First-principles data

Compound  Case  Functional  Remark  Solute segregation energy, referenced to a substitutional site in bulk CoSi₂ (negative values favour segregation) [eV]
copper substituting for silicon at the Σ3 (112)[11̄0] symmetric tilt grain boundary in fluorite CoSi₂  replacing the most tightly squeezed silicon atom, one solute atom for every 1.04 nm²  r²SCAN  not checked against measurements  -0.80